Within HSE06, B incorporated on the C sublattice (B(C)) in Zr₈C₃N₄O (R3̄m, rhombohedral) (substituted fraction x = 1/6) (remark: doubtful: it includes the strain energy of another functional's geometry) is found to have a substitution energy E_sub of 0.81 eV.